Simulation summary

Task: estimate the PBEsol result for ZnPb$_3$STe$_3$ (Amm2).
Answer: conduction-band effective mass 0.18 m0

Task: estimate the r2SCAN+D3(BJ)-ATM result for Zn$_2$HgCdTe$_4$ (Cm).
Answer: conduction-band effective mass 0.08 m0

Q: What does BEEF-vdW give for SrAg2TeS (Cmcm, orthorhombic)?
A: The conduction-band effective mass is 0.13 m0.

Task: estimate the HSE06 result for Mg2SeTe (P4/mmm).
Answer: conduction-band effective mass 0.24 m0

Q: What does r2SCAN+D3(BJ) give for Si2OSe3 (C2/m)?
A: The conduction-band effective mass is 0.82 m0.

Q: What does PBEsol give for Zn$_2$Ca$_2$PbSrS$_6$ (Amm2)?
A: The conduction-band effective mass is 0.43 m0.

Task: estimate the LDA result for an atomically thin sheet of SnSSe (P6$_3$mc) (2 layers).
Answer: conduction-band effective mass 0.33 m0

Task: estimate the r2SCAN result for Cs4Mg2SnSi (Amm2).
Answer: conduction-band effective mass 0.32 m0

Q: What does r2SCAN give for SnHgTl$_2$S$_4$ (C2) (remark: doubtful)?
A: The conduction-band effective mass is 0.51 m0.

Task: estimate the BEEF-vdW result for Tl3SeF (P21/m).
Answer: conduction-band effective mass 0.28 m0

Q: What does WC give for Hg$_2$Mg$_2$Te$_3$Se (Pm)?
A: The conduction-band effective mass is 0.08 m0.

Task: estimate the TPSS result for a sheet of GeSe (R-3m) (2 layers) (remark: doubtful).
Answer: conduction-band effective mass 0.14 m0

Q: What does PBEsol give for Li2Ga2SeS3 (C2)?
A: The conduction-band effective mass is 0.30 m0.

Task: estimate the HSE06+D3 result for Pt$_2$SnSe$_6$ (P$\bar{3}$1m).
Answer: conduction-band effective mass 0.56 m0

Task: estimate the LDA result for ordered Mg$_{0.25}$Cd$_{0.75}$Se (P$\bar{4}$3m).
Answer: conduction-band effective mass 0.09 m0

Task: estimate the r2SCAN+D3(BJ) result for ordered HfS$_{1.5}$Se$_{0.5}$ (Pm) (remark: doubtful).
Answer: conduction-band effective mass 0.59 m0

Q: What does r2SCAN give for GaIn$_3$TeSe$_2$S (Pm)?
A: The conduction-band effective mass is 0.16 m0.

Q: What does PBEsol give for LaSbO$_4$ (I4$_1$/a)?
A: The conduction-band effective mass is 0.45 m0.

Task: estimate the PBEsol result for AlLiRb$_2$F$_6$ (P$\bar{3}$m1).
Answer: conduction-band effective mass 0.52 m0

Q: What does rev-vdW-DF2 give for WSeS (C2/m) (remark: doubtful)?
A: The conduction-band effective mass is 0.51 m0.

Q: What does r2SCAN give for Cd2HgSSeTe (C2)?
A: The conduction-band effective mass is 0.05 m0.

Q: What does r2SCAN+rVV10 give for GeSb$_2$Se$_4$ (R3m) (remark: doubtful: the gap is so narrow that the bands may be inverted)?
A: The conduction-band effective mass is 0.64 m0.

Q: What does r2SCAN give for K$_3$RbC$_4$O$_4$ (Amm2)?
A: The conduction-band effective mass is 0.66 m0.

Task: estimate the PBEsol result for SnMgCa$_2$BaSiO$_8$ (P3).
Answer: conduction-band effective mass 0.50 m0